Simulation summary

Formula, Space group, Case, Theory, Remark, Result
isolated Ir adatom on Nb(100), -, -, transition-state theory on r2SCAN+rVV10, this method missed its lab check on barriers, rate per path of hopping in the easiest direction (25 °C) 1.4e-24 s⁻¹; rate per path of hopping in the easiest direction (100 °C) 2.7e-17 s⁻¹; rate per path of hopping in the easiest direction (250 °C) 5.4e-09 s⁻¹; rate per path of hopping in the easiest direction (400 °C) 0.00022 s⁻¹
a-Ga-Zn-O (cation ratio Ga:Zn = 5:1), -, "O atom (bonded to 2 Ga at 1.79 Å), defect-free quenched configuration #8", DFT (r2SCAN), "such values missed their lab check; a learned potential made the glass; the sign means little, as η is near 1", quadrupole coupling C_Q of ¹⁷O 4.37 MHz; field-gradient asymmetry η 0.94
GaAs, #216, "Ti_Ga at the As-core Lomer edge dislocation, Burgers vector 1/2⟨110⟩, line along ⟨110⟩, glide plane (001), core structure: 5/7 ring, one defect per 16.0 Å of line", DFT (r2SCAN), the crystal between the cell's cores is strongly sheared, "distance from Ti to its nearest atom (at the core, charge -1) 2.59 Å; Löwdin charge of Ti (at the core, charge -1) 0.84 e; Hirshfeld moment of Ti (at the core, charge -1) 1.63 μB; distance of its best site from the core's centre (charge -1) 3.1 Å; excess Voronoi volume of its best site in the clean core (charge -1) 18.9 %"
amorphous In-Ga-Zn oxide (In:Ga:Zn = 10:1:1), -, "In atom (bonded to 5 O; to 4 O without the defect; 3.14 Å from the defect) at an O vacancy with one H 2.3 Å away (charge -1; as H on metal; the missing O was bonded to 3 In; the metals nearest to the vacant site are In at 1.5 Å, In at 1.9 Å, In at 2.3 Å, In at 3.1 Å and In at 3.5 Å)", DFT (r2SCAN), "not checked against measurements; a learned potential made the glass; it may ionize in a larger cell; metals trap two of the electrons, and in HSE06 such forms are almost never as stable as charge +1; without the cell's charged background, about 0.2 eV higher per unit of positive charge; with the core hole its sign may differ", initial-state In 1s binding-energy shift (relative to its element's mean in the defect-free film) -0.21 eV; initial-state In 1s binding-energy shift (relative to the same atom without the defect) -0.13 eV
(0001) face of beta-Si3N4 carrying 6.0 NH2 sites and 6.0 NH sites per nm², -, "band of the symmetric N-H stretch of weakly hydrogen-bonded NH2 bonded to Si (2 modes per cell) at the reacting site after the step N-MoF5* + NH3 → N-MoF4(NH2)* + HF (earlier: MoF6 binds at N-H and loses F as HF; one surface proton had also moved), cell covering 1.5 square nanometres", rev-vdW-DF2, the product may have lower forms, mean length of the stretching bonds 1.021 Å
the reaction CH3CH2I* → C2H5* + I* on Mo(110) precovered with 4.5 N(CH3)2 per nm², -, 1.12 nm² cell, RPBE//rev-vdW-DF2, "the program warned about an electronic state; the layer rearranges into a higher form than its reference, and a lower one may exist; the barrier may be too low, as DFT didn't follow the whole path; the reactant is unbound in this method, so this means little", activation barrier from the adsorbed reactant 0.07 eV
Ga2O3 in the amorphous state, -, "O atom (bonded to 3 Ga; 2.76 Å from the defect) at an O vacancy (charge +2; the missing O was bonded to 3 Ga; nearest metals Ga at 2.2 Å, Ga at 2.5 Å, Ga at 2.5 Å, Ga at 3.0 Å and Ga at 3.6 Å)", LAK on r2SCAN geometries, "such values missed their lab check; a learned potential made the glass; the sign means little, as η is near 1", quadrupole coupling C_Q of ¹⁷O -5.28 MHz
2H-MoTe2 (P63/mmc) with O on 2.08% of the Te sites (5.4×10²⁰ cm⁻³), -, "bulk layered crystal, periodic array of neutral dopants, at the undoped r2SCAN+rVV10 lattice, no spin-orbit coupling", TASK on r2SCAN+rVV10 geometries, not checked against measurements, shift of the valence band edge on doping (aligned at the host's cores) 0.070 eV; spectral weight kept by the valence band edge 91 %; share of the valence band edge on O 1.8 %; shift of the conduction band edge on doping (aligned at the host's cores) 0.052 eV; spectral weight kept by the conduction band edge 79 %; share of the conduction band edge on O 0.4 %